DFT results

r²SCAN on HSE06 geometries gives F on O's site next to a vacancy of O in monoclinic HfO2 [P21/c] (charge 0, spin 1/2, on the O site with 4 Hf at a mean 2.20 Å and the O site with 3 Hf at a mean 2.08 Å, about C1 symmetry, nucleus: Hf with 7 O at 2.04 to 2.27 Å, 3.57 Å from the atom with the most spin) (remark: hardly checked against measurements for such a metal; the orbital term is left out, and may be large; the isotropic part lacks core polarization) a Hf-177 isotropic HFCC of 7.67 MHz and a ¹⁷⁷Hf anisotropic hyperfine parameter b (A∥ = a + 2b) of -0.33 MHz.